Relaxed structures from a DFT study of Sn at the coincidence interface of Rh(111) with Ta-terminated WC-type TaN(0001)

They can include metastable forms and reference structures, such as a clean host or a free molecule. Learned potentials proposed many of the starting structures, and made any amorphous part.

A periodic cell (N39Rh95SnTa52), relaxed in r2SCAN with the first 42 atoms held:
187
Lattice="10.7495 0 0 -5.3747 9.3093 0 -5.3747 3.1031 24.1894" pbc="T T T"
Rh 2.995 0.157 0.047
Rh 0.379 0.377 0.047
Rh -3.879 7.311 0.047
N 0.799 2.875 20.367
N 3.673 3.554 20.371
N -4.192 4.278 20.402
N -1.276 5.026 20.371
N 1.623 5.718 20.35
N -6.252 6.426 20.367
N -3.349 7.147 20.393
N -0.427 7.853 20.367
N 2.473 8.575 20.371
N -5.403 9.31 20.393
N -2.502 10.007 20.393
N 0.404 10.711 20.402
N -7.465 11.475 20.402
Ta 0.372 4.586 21.834
Ta 3.23 5.201 21.834
Ta 1.268 7.368 21.834
Ta -3.751 8.821 21.839
Ta 5.277 3.033 21.867
Ta -2.529 3.896 21.867
Ta -4.65 5.93 21.858
Ta -1.665 6.715 21.858
Ta -6.618 8.068 21.858
Ta -0.798 9.489 21.858
Ta -8.628 10.225 21.867
Ta -5.806 11.045 21.858
Ta -2.97 11.681 21.858
Rh 0.361 3.271 24.041
Rh 3.103 3.512 24.026
Rh -1.027 5.54 24.026
Rh 1.623 5.718 23.971
Rh -6.376 5.848 24.041
Rh 0.135 8.035 24.041
Rh -7.955 8.103 24.026
Rh -5.049 8.054 24.039
Rh -2.438 8.081 24.039
Rh -3.767 10.329 24.039
Rh -3.614 5.725 24.094
Rh -6.501 10.251 24.094
Rh -1.139 10.488 24.094
Rh 5.679 1.811 2.129
Rh 8.34 1.872 2.128
Rh 4.302 4.117 2.128
Rh 6.958 4.147 2.128
Rh -1.106 4.189 2.126
Rh 1.632 4.159 2.115
Rh 0.269 6.479 2.118
Rh 2.959 6.5 2.117
Rh 1.659 8.835 2.124
Rh 3 1.792 2.164
Rh 0.281 1.895 2.172
Rh -2.469 6.478 2.163
Rh 5.596 6.465 2.171
Rh -3.753 8.814 2.238
Rh -1.022 8.78 2.171
Rh 4.324 8.867 2.166
Rh 4.314 1.04 4.339
Rh 7.003 1.049 4.319
Rh -1.066 1.074 4.337
Rh -2.417 3.4 4.321
Rh 0.275 3.398 4.315
Rh 2.951 3.383 4.333
Rh 5.633 3.374 4.319
Rh -3.778 5.707 4.341
Rh -1.069 5.718 4.327
Rh 1.615 5.709 4.312
Rh 4.279 5.701 4.331
Rh 0.292 8.022 4.324
Rh 2.971 8.039 4.313
Rh 1.615 1.067 4.365
Rh -5.116 8.035 4.366
Rh -2.42 8.035 4.351
Rh -1.075 2.597 6.502
Rh 1.589 2.615 6.53
Rh 4.28 2.616 6.506
Rh 6.988 2.603 6.482
Rh -2.395 4.939 6.509
Rh 0.274 4.922 6.514
Rh 2.942 4.936 6.544
Rh 5.645 4.933 6.508
Rh 4.293 7.243 6.527
Rh -3.756 7.261 6.524
Rh -1.068 7.274 6.507
Rh 1.624 7.26 6.507
Rh -5.117 9.579 6.534
Rh -2.429 9.594 6.524
Rh 0.265 9.586 6.508
Rh 2.954 9.562 6.499
Rh 0.239 1.784 8.729
Rh 2.919 1.838 8.711
Rh 8.313 1.773 8.661
Rh 5.604 1.864 8.653
Rh -1.079 4.082 8.717
Rh 4.309 4.187 8.704
Rh 7.032 4.164 8.655
Rh -2.437 6.501 8.707
Rh 5.682 6.479 8.729
Rh -3.769 8.808 8.714
Rh 1.592 8.835 8.704
Rh 4.296 8.768 8.709
Rh -1.126 8.891 8.736
Rh 1.635 4.106 8.765
Sn 0.263 6.47 8.828
Rh 2.997 6.481 8.764
Rh -2.4 3.25 10.838
Rh 5.703 3.455 10.805
Rh 1.477 10.372 10.837
Rh 0.339 3.289 11.038
Rh 3.05 3.506 11.033
Rh -3.633 5.657 10.971
Rh 4.335 5.798 11.028
Rh -5.077 8.001 11.009
Rh 2.784 8.046 11.042
Rh -2.429 8.058 11.012
Rh -6.55 10.245 10.966
Rh -3.804 10.334 11.009
Rh -1.132 10.493 10.968
Rh -1.05 5.501 11.114
Rh 0.135 8.048 11.088
Rh 1.635 5.691 11.16
Ta -0.434 1.732 13.206
Ta 2.41 2.367 13.211
Ta 5.293 3.042 13.197
Ta -2.518 3.907 13.206
Ta -4.639 5.938 13.211
Ta -1.661 6.741 13.228
Ta -6.615 8.075 13.209
Ta -3.749 8.825 13.206
Ta -0.795 9.509 13.221
Ta 2.126 10.237 13.203
Ta 0.37 4.585 13.262
Ta 3.24 5.193 13.256
Ta 1.277 7.37 13.261
N -2.082 2.169 14.672
N 0.804 2.873 14.705
N 3.68 3.554 14.702
N -4.184 4.29 14.67
N -1.271 5.031 14.708
N 1.627 5.719 14.733
N 4.502 6.431 14.704
N -3.346 7.154 14.674
N -0.422 7.86 14.712
N 2.476 8.582 14.703
N -5.398 9.312 14.667
N -2.5 10.009 14.672
N 0.406 10.717 14.673
Ta 2.456 2.372 16.099
Ta 5.348 3.087 16.093
Ta -2.515 3.817 16.095
Ta 0.383 4.53 16.115
Ta 3.279 5.237 16.113
Ta -4.583 5.957 16.097
Ta -1.687 6.679 16.104
Ta 1.219 7.394 16.116
Ta -6.638 8.113 16.098
Ta -3.749 8.824 16.09
Ta -0.846 9.536 16.1
Ta 2.049 10.262 16.094
Ta -5.814 10.981 16.095
N 0.799 2.853 17.537
N 3.697 3.56 17.537
N -4.168 4.284 17.536
N -1.281 5.007 17.539
N 1.626 5.72 17.541
N -6.229 6.437 17.537
N -3.343 7.153 17.535
N -0.442 7.87 17.539
N 2.462 8.594 17.538
N -5.4 9.307 17.533
N -2.505 10.012 17.535
N 0.392 10.731 17.537
N -7.47 11.456 17.536
Ta 5.345 3.084 18.979
Ta -2.518 3.815 18.98
Ta 0.38 4.53 18.967
Ta 3.277 5.236 18.966
Ta -4.586 5.955 18.974
Ta -1.69 6.676 18.974
Ta 1.217 7.392 18.967
Ta -6.64 8.111 18.972
Ta -3.751 8.822 18.973
Ta -0.849 9.533 18.975
Ta -8.703 10.259 18.979
Ta -5.816 10.98 18.974
Ta -2.921 11.68 18.972

A periodic cell (N39Rh95SnTa52), relaxed in r2SCAN with the first 42 atoms held:
187
Lattice="10.7495 0 0 -5.3747 9.3093 0 -5.3747 3.1031 24.1894" pbc="T T T"
Rh 2.995 0.157 0.047
Rh 0.379 0.377 0.047
Rh -3.879 7.311 0.047
N 0.799 2.875 20.367
N 3.673 3.554 20.371
N -4.192 4.278 20.402
N -1.276 5.026 20.371
N 1.623 5.718 20.35
N -6.252 6.426 20.367
N -3.349 7.147 20.393
N -0.427 7.853 20.367
N 2.473 8.575 20.371
N -5.403 9.31 20.393
N -2.502 10.007 20.393
N 0.404 10.711 20.402
N -7.465 11.475 20.402
Ta 0.372 4.586 21.834
Ta 3.23 5.201 21.834
Ta 1.268 7.368 21.834
Ta -3.751 8.821 21.839
Ta 5.277 3.033 21.867
Ta -2.529 3.896 21.867
Ta -4.65 5.93 21.858
Ta -1.665 6.715 21.858
Ta -6.618 8.068 21.858
Ta -0.798 9.489 21.858
Ta -8.628 10.225 21.867
Ta -5.806 11.045 21.858
Ta -2.97 11.681 21.858
Rh 0.361 3.271 24.041
Rh 3.103 3.512 24.026
Rh -1.027 5.54 24.026
Rh 1.623 5.718 23.971
Rh -6.376 5.848 24.041
Rh 0.135 8.035 24.041
Rh -7.955 8.103 24.026
Rh -5.049 8.054 24.039
Rh -2.438 8.081 24.039
Rh -3.767 10.329 24.039
Rh -3.614 5.725 24.094
Rh -6.501 10.251 24.094
Rh -1.139 10.488 24.094
Rh 5.687 1.819 2.125
Rh 8.351 1.877 2.127
Rh 4.307 4.128 2.125
Rh -1.095 4.195 2.128
Rh 1.637 4.171 2.115
Rh 6.966 4.156 2.127
Rh 0.277 6.489 2.119
Rh 2.965 6.509 2.12
Rh 1.669 8.842 2.129
Rh 3.006 1.799 2.165
Rh 0.29 1.899 2.169
Rh -2.461 6.492 2.166
Rh 5.599 6.478 2.174
Rh -3.753 8.826 2.237
Rh -1.013 8.789 2.171
Rh 4.332 8.877 2.167
Rh -1.055 1.087 4.342
Rh 4.326 1.054 4.333
Rh 7.014 1.063 4.32
Rh -2.406 3.412 4.317
Rh 0.275 3.429 4.31
Rh 2.962 3.397 4.324
Rh 5.654 3.395 4.299
Rh -3.767 5.719 4.336
Rh -1.056 5.73 4.333
Rh 1.627 5.723 4.32
Rh 4.289 5.715 4.336
Rh -2.398 8.026 4.347
Rh 0.301 8.036 4.333
Rh 2.972 8.045 4.334
Rh 1.627 1.079 4.363
Rh -5.105 8.047 4.372
Rh -1.064 2.625 6.502
Rh 1.597 2.644 6.508
Rh 4.314 2.644 6.472
Rh 7 2.63 6.473
Rh 5.666 4.949 6.503
Rh -2.383 4.959 6.508
Rh 0.288 4.955 6.538
Rh 2.961 4.951 6.548
Rh -3.737 7.272 6.526
Rh -1.046 7.284 6.53
Rh 1.623 7.267 6.548
Rh 4.308 7.253 6.542
Rh -5.099 9.597 6.535
Rh -2.406 9.596 6.495
Rh 0.279 9.611 6.508
Rh 2.964 9.584 6.507
Rh 5.662 1.894 8.646
Rh 0.196 1.804 8.724
Rh 8.318 1.797 8.657
Rh -3.697 4.192 8.655
Rh -1.034 4.151 8.704
Rh 4.352 4.253 8.72
Rh -5.042 6.503 8.737
Rh -2.375 6.529 8.708
Rh -3.776 8.796 8.722
Rh -1.07 8.845 8.724
Rh 1.585 8.827 8.713
Rh 4.309 8.789 8.713
Sn 2.918 1.887 8.765
Rh 1.609 4.225 8.767
Rh 0.269 6.514 8.773
Rh 2.966 6.517 8.767
Rh -2.351 3.295 10.816
Rh 5.742 3.497 10.838
Rh 1.518 10.401 10.828
Rh 0.369 3.312 11.028
Rh -0.985 5.583 11.027
Rh -3.598 5.702 10.965
Rh 4.347 5.844 11.032
Rh -5.055 8.023 11.026
Rh 0.18 8.046 11.037
Rh -2.398 8.101 11.018
Rh 2.812 8.073 11.027
Rh -6.534 10.272 10.972
Rh -1.1 10.528 11.027
Rh 3.087 3.565 11.093
Rh 1.631 5.734 11.127
Rh -3.812 10.334 11.066
Ta -0.435 1.73 13.212
Ta 2.406 2.364 13.227
Ta 5.276 3.034 13.21
Ta -2.538 3.884 13.196
Ta 0.365 4.584 13.245
Ta -4.645 5.923 13.208
Ta -1.675 6.708 13.208
Ta 4.13 8.067 13.213
Ta -3.758 8.81 13.221
Ta -0.803 9.484 13.226
Ta 2.111 10.228 13.202
Ta 3.231 5.202 13.256
Ta 1.271 7.374 13.251
N -2.091 2.16 14.671
N 0.798 2.872 14.706
N 3.674 3.553 14.707
N -4.194 4.28 14.673
N -1.28 5.02 14.698
N 1.621 5.717 14.727
N 4.499 6.426 14.706
N -3.35 7.143 14.673
N -0.432 7.849 14.707
N 2.471 8.575 14.703
N -5.404 9.307 14.672
N -2.505 10.003 14.678
N 0.396 10.707 14.675
Ta 2.451 2.369 16.103
Ta 5.343 3.082 16.097
Ta -2.52 3.811 16.092
Ta 0.377 4.527 16.11
Ta 3.274 5.234 16.113
Ta -4.588 5.952 16.097
Ta -1.692 6.67 16.098
Ta 1.213 7.389 16.112
Ta -6.643 8.108 16.099
Ta -3.753 8.819 16.094
Ta -0.852 9.529 16.102
Ta 2.044 10.255 16.094
Ta -5.819 10.977 16.097
N 0.795 2.852 17.537
N 3.693 3.557 17.538
N -4.171 4.281 17.536
N -1.284 5.003 17.536
N 1.622 5.717 17.539
N -6.232 6.434 17.537
N -3.345 7.148 17.534
N -0.446 7.864 17.537
N 2.458 8.59 17.537
N -5.404 9.303 17.535
N -2.509 10.008 17.536
N 0.389 10.726 17.538
N -7.474 11.453 17.536
Ta 5.343 3.082 18.98
Ta -2.519 3.813 18.979
Ta 0.378 4.528 18.966
Ta 3.275 5.234 18.966
Ta -4.587 5.953 18.974
Ta -1.691 6.673 18.972
Ta 1.215 7.39 18.966
Ta -6.642 8.109 18.973
Ta -3.752 8.82 18.974
Ta -0.851 9.531 18.976
Ta -8.705 10.257 18.979
Ta -5.818 10.978 18.974
Ta -2.923 11.679 18.974

A periodic cell (N39Rh95SnTa52), relaxed in r2SCAN with the first 42 atoms held:
187
Lattice="10.7495 0 0 -5.3747 9.3093 0 -5.3747 3.1031 24.1894" pbc="T T T"
Rh 2.995 0.157 0.047
Rh 0.379 0.377 0.047
Rh -3.879 7.311 0.047
N 0.799 2.875 20.367
N 3.673 3.554 20.371
N -4.192 4.278 20.402
N -1.276 5.026 20.371
N 1.623 5.718 20.35
N -6.252 6.426 20.367
N -3.349 7.147 20.393
N -0.427 7.853 20.367
N 2.473 8.575 20.371
N -5.403 9.31 20.393
N -2.502 10.007 20.393
N 0.404 10.711 20.402
N -7.465 11.475 20.402
Ta 0.372 4.586 21.834
Ta 3.23 5.201 21.834
Ta 1.268 7.368 21.834
Ta -3.751 8.821 21.839
Ta 5.277 3.033 21.867
Ta -2.529 3.896 21.867
Ta -4.65 5.93 21.858
Ta -1.665 6.715 21.858
Ta -6.618 8.068 21.858
Ta -0.798 9.489 21.858
Ta -8.628 10.225 21.867
Ta -5.806 11.045 21.858
Ta -2.97 11.681 21.858
Rh 0.361 3.271 24.041
Rh 3.103 3.512 24.026
Rh -1.027 5.54 24.026
Rh 1.623 5.718 23.971
Rh -6.376 5.848 24.041
Rh 0.135 8.035 24.041
Rh -7.955 8.103 24.026
Rh -5.049 8.054 24.039
Rh -2.438 8.081 24.039
Rh -3.767 10.329 24.039
Rh -3.614 5.725 24.094
Rh -6.501 10.251 24.094
Rh -1.139 10.488 24.094
Rh 5.682 1.825 2.126
Rh 8.347 1.882 2.127
Rh 4.305 4.13 2.13
Rh -1.101 4.202 2.126
Rh 1.637 4.173 2.117
Rh 6.96 4.161 2.128
Rh 0.274 6.49 2.115
Rh 2.963 6.51 2.119
Rh 1.666 8.845 2.125
Rh 3.004 1.804 2.163
Rh 0.29 1.9 2.171
Rh -2.466 6.492 2.163
Rh 5.598 6.479 2.175
Rh -3.753 8.827 2.238
Rh -1.017 8.792 2.174
Rh 4.331 8.879 2.164
Rh -1.06 1.091 4.34
Rh 1.611 1.095 4.349
Rh 4.321 1.061 4.334
Rh 7.021 1.075 4.298
Rh -2.409 3.416 4.315
Rh 0.282 3.426 4.33
Rh 2.958 3.401 4.334
Rh 5.638 3.393 4.322
Rh -3.772 5.726 4.343
Rh -1.063 5.723 4.311
Rh 1.622 5.728 4.319
Rh 4.286 5.721 4.334
Rh 0.3 8.04 4.324
Rh 2.969 8.049 4.332
Rh -2.402 8.048 4.363
Rh -5.107 8.053 4.371
Rh -1.069 2.623 6.51
Rh 1.6 2.639 6.532
Rh 4.288 2.642 6.511
Rh 6.999 2.625 6.473
Rh -2.387 4.958 6.496
Rh 0.281 4.956 6.534
Rh 2.951 4.961 6.547
Rh 5.654 4.955 6.513
Rh -3.741 7.28 6.535
Rh -1.043 7.271 6.498
Rh 1.621 7.276 6.544
Rh 4.303 7.263 6.542
Rh -5.105 9.605 6.526
Rh -2.423 9.628 6.506
Rh 0.293 9.622 6.475
Rh 2.96 9.594 6.5
Rh 0.251 1.81 8.729
Rh 8.319 1.804 8.654
Rh 2.906 1.92 8.72
Rh 5.631 1.944 8.656
Rh -3.701 4.197 8.658
Rh -1.042 4.152 8.703
Rh 4.311 4.225 8.712
Rh -5.045 6.508 8.738
Rh -2.389 6.489 8.699
Rh -3.793 8.834 8.719
Rh 1.629 8.825 8.71
Rh 4.313 8.8 8.717
Rh 1.618 4.185 8.768
Rh 0.296 6.467 8.763
Rh 2.966 6.519 8.771
Sn -1.074 8.884 8.774
Rh -2.379 3.31 10.811
Rh 5.718 3.524 10.837
Rh 1.488 10.414 10.835
Rh 0.331 3.332 11.014
Rh 3.041 3.553 11.035
Rh -1.005 5.601 11.027
Rh -3.617 5.713 10.97
Rh 4.33 5.847 11.025
Rh -5.068 8.041 11.025
Rh 2.799 8.081 11.047
Rh -6.552 10.286 10.963
Rh -3.805 10.376 11.024
Rh -1.124 10.588 11.038
Rh 1.616 5.742 11.131
Rh 0.176 8.039 11.077
Rh -2.429 8.107 11.073
Ta -0.43 1.728 13.205
Ta 2.41 2.371 13.215
Ta 5.289 3.03 13.206
Ta -2.529 3.884 13.198
Ta 0.37 4.582 13.247
Ta -4.642 5.922 13.211
Ta -1.664 6.703 13.222
Ta -6.614 8.067 13.215
Ta -3.755 8.819 13.219
Ta -0.801 9.483 13.224
Ta 2.123 10.222 13.2
Ta 3.238 5.198 13.251
Ta 1.28 7.366 13.262
N -2.085 2.158 14.669
N 0.802 2.871 14.702
N 3.679 3.553 14.703
N -4.187 4.279 14.672
N -1.274 5.019 14.702
N 1.626 5.715 14.729
N 4.502 6.426 14.705
N -3.348 7.145 14.674
N -0.428 7.847 14.712
N 2.475 8.573 14.706
N -5.402 9.307 14.674
N -2.501 10.004 14.672
N 0.401 10.704 14.673
Ta 2.454 2.368 16.099
Ta 5.346 3.081 16.094
Ta -2.517 3.81 16.092
Ta 0.381 4.525 16.111
Ta 3.278 5.233 16.112
Ta -4.585 5.951 16.097
Ta -1.689 6.67 16.102
Ta 1.217 7.388 16.115
Ta -6.639 8.108 16.101
Ta -3.75 8.819 16.093
Ta -0.849 9.529 16.101
Ta 2.047 10.255 16.094
Ta -5.816 10.976 16.095
N 0.798 2.851 17.536
N 3.695 3.556 17.537
N -4.169 4.28 17.536
N -1.281 5.002 17.537
N 1.624 5.716 17.539
N -6.23 6.433 17.537
N -3.344 7.148 17.535
N -0.444 7.864 17.538
N 2.46 8.59 17.538
N -5.401 9.303 17.535
N -2.507 10.008 17.535
N 0.391 10.726 17.537
N -7.471 11.453 17.535
Ta 5.344 3.082 18.979
Ta -2.518 3.813 18.979
Ta 0.379 4.528 18.966
Ta 3.276 5.234 18.966
Ta -4.587 5.952 18.974
Ta -1.69 6.673 18.973
Ta 1.216 7.389 18.967
Ta -6.641 8.109 18.973
Ta -3.751 8.821 18.973
Ta -0.85 9.531 18.975
Ta -8.703 10.257 18.979
Ta -5.817 10.978 18.974
Ta -2.922 11.679 18.972

A periodic cell (N39Rh95SnTa52), relaxed in r2SCAN with the first 42 atoms held:
187
Lattice="10.7495 0 0 -5.3747 9.3093 0 -5.3747 3.1031 24.1894" pbc="T T T"
Rh 2.995 0.157 0.047
Rh 0.379 0.377 0.047
Rh -3.879 7.311 0.047
N 0.799 2.875 20.367
N 3.673 3.554 20.371
N -4.192 4.278 20.402
N -1.276 5.026 20.371
N 1.623 5.718 20.35
N -6.252 6.426 20.367
N -3.349 7.147 20.393
N -0.427 7.853 20.367
N 2.473 8.575 20.371
N -5.403 9.31 20.393
N -2.502 10.007 20.393
N 0.404 10.711 20.402
N -7.465 11.475 20.402
Ta 0.372 4.586 21.834
Ta 3.23 5.201 21.834
Ta 1.268 7.368 21.834
Ta -3.751 8.821 21.839
Ta 5.277 3.033 21.867
Ta -2.529 3.896 21.867
Ta -4.65 5.93 21.858
Ta -1.665 6.715 21.858
Ta -6.618 8.068 21.858
Ta -0.798 9.489 21.858
Ta -8.628 10.225 21.867
Ta -5.806 11.045 21.858
Ta -2.97 11.681 21.858
Rh 0.361 3.271 24.041
Rh 3.103 3.512 24.026
Rh -1.027 5.54 24.026
Rh 1.623 5.718 23.971
Rh -6.376 5.848 24.041
Rh 0.135 8.035 24.041
Rh -7.955 8.103 24.026
Rh -5.049 8.054 24.039
Rh -2.438 8.081 24.039
Rh -3.767 10.329 24.039
Rh -3.614 5.725 24.094
Rh -6.501 10.251 24.094
Rh -1.139 10.488 24.094
Rh 5.673 1.817 2.126
Rh 8.334 1.879 2.124
Rh 4.296 4.125 2.126
Rh -1.115 4.196 2.129
Rh 1.622 4.169 2.119
Rh 6.951 4.156 2.129
Rh 0.261 6.486 2.115
Rh 2.953 6.506 2.114
Rh 1.654 8.839 2.129
Rh 2.992 1.795 2.165
Rh 0.275 1.895 2.174
Rh -2.475 6.486 2.167
Rh 5.589 6.475 2.173
Rh -3.762 8.82 2.24
Rh -1.03 8.784 2.173
Rh 4.32 8.875 2.162
Rh -1.068 1.091 4.32
Rh 4.292 1.056 4.321
Rh 6.992 1.058 4.312
Rh -2.429 3.408 4.321
Rh 0.265 3.418 4.33
Rh 2.94 3.392 4.329
Rh 5.623 3.383 4.319
Rh -3.789 5.718 4.341
Rh -1.079 5.728 4.334
Rh 1.605 5.71 4.3
Rh 4.269 5.712 4.33
Rh 0.28 8.032 4.328
Rh 2.954 8.041 4.322
Rh 1.606 1.077 4.368
Rh -5.125 8.044 4.371
Rh -2.417 8.038 4.374
Rh -1.092 2.609 6.5
Rh 1.576 2.633 6.538
Rh 4.26 2.629 6.495
Rh 6.968 2.613 6.48
Rh 0.259 4.946 6.536
Rh 2.923 4.948 6.533
Rh 5.627 4.944 6.506
Rh -2.412 4.951 6.509
Rh 1.603 7.248 6.511
Rh -3.767 7.271 6.535
Rh -1.063 7.281 6.544
Rh 4.277 7.253 6.538
Rh -5.128 9.596 6.525
Rh -2.437 9.613 6.529
Rh 0.241 9.614 6.49
Rh 2.954 9.588 6.469
Rh 8.3 1.817 8.649
Rh 0.214 1.795 8.723
Rh 2.89 1.863 8.704
Rh 5.547 1.928 8.658
Rh -1.083 4.122 8.712
Rh 4.279 4.205 8.699
Rh 7.01 4.181 8.65
Rh -2.41 6.514 8.713
Rh 5.671 6.494 8.735
Rh -3.79 8.825 8.722
Rh 4.322 8.783 8.717
Rh -1.166 8.866 8.744
Rh 1.583 4.165 8.762
Rh 0.217 6.445 8.772
Rh 2.96 6.462 8.765
Sn 1.546 8.8 8.765
Rh -2.444 3.289 10.823
Rh 5.662 3.502 10.811
Rh 1.414 10.424 10.925
Rh 0.282 3.31 11.013
Rh 2.999 3.521 11.01
Rh -1.051 5.552 11.035
Rh -3.658 5.688 10.954
Rh 4.307 5.817 11.027
Rh -5.118 8.028 11.024
Rh -2.469 8.086 11.012
Rh -6.604 10.277 10.977
Rh -3.847 10.357 11.015
Rh -1.182 10.503 10.965
Rh 1.584 5.729 11.13
Rh 0.071 7.963 11.112
Rh 2.786 8.062 11.091
Ta -0.417 1.721 13.205
Ta 2.43 2.364 13.205
Ta 5.317 3.031 13.197
Ta -2.509 3.896 13.2
Ta 0.377 4.582 13.245
Ta 3.24 5.191 13.248
Ta -4.631 5.929 13.211
Ta -1.65 6.726 13.212
Ta -6.599 8.061 13.23
Ta -3.742 8.82 13.211
Ta -0.773 9.508 13.213
Ta 2.146 10.216 13.23
Ta 1.284 7.375 13.267
N -2.068 2.163 14.676
N 0.813 2.87 14.698
N 3.69 3.549 14.697
N -4.175 4.282 14.669
N -1.261 5.027 14.702
N 1.633 5.716 14.729
N 4.51 6.422 14.707
N -3.337 7.149 14.672
N -0.417 7.857 14.709
N 2.486 8.576 14.719
N -5.39 9.305 14.675
N -2.49 10.005 14.668
N 0.421 10.71 14.679
Ta 2.463 2.369 16.095
Ta 5.356 3.083 16.092
Ta -2.506 3.814 16.093
Ta 0.39 4.527 16.109
Ta 3.286 5.232 16.111
Ta -4.576 5.952 16.097
Ta -1.68 6.675 16.099
Ta 1.224 7.389 16.117
Ta -6.631 8.107 16.106
Ta -3.741 8.82 16.091
Ta -0.84 9.532 16.098
Ta 2.057 10.258 16.103
Ta -5.805 10.978 16.096
N 0.805 2.852 17.535
N 3.702 3.557 17.535
N -4.163 4.281 17.536
N -1.275 5.005 17.537
N 1.63 5.716 17.54
N -6.224 6.432 17.538
N -3.337 7.149 17.534
N -0.439 7.867 17.538
N 2.466 8.59 17.542
N -5.394 9.304 17.535
N -2.501 10.01 17.533
N 0.396 10.728 17.538
N -7.463 11.455 17.538
Ta 5.347 3.083 18.979
Ta -2.515 3.814 18.979
Ta 0.382 4.528 18.965
Ta 3.279 5.234 18.966
Ta -4.583 5.953 18.974
Ta -1.687 6.674 18.972
Ta 1.219 7.39 18.968
Ta -6.637 8.109 18.974
Ta -3.748 8.821 18.973
Ta -0.847 9.532 18.975
Ta -8.7 10.258 18.982
Ta -5.813 10.979 18.974
Ta -2.919 11.679 18.971
